Calculated properties

Crystal & System & Method & Remark & Stable charge across the gap of Si [e] \\
\hline
a Si vacancy with added 2 H near the interface of Si4O5N2 on Si(001) & 1.0 Å into the Si from interface 1 & TASK & one site in one model; shallow levels aren't counted; includes a wider rearrangement of the stack & 0.00 \\
O_i near the SiO$_2$/Si(001) interface, biaxially stretched by 1.5% & 8.3 Å into the Si from interface 1, bonded to 2 Si at charge 0 & HSE & one site in one model; shallow levels aren't counted & 0.00 \\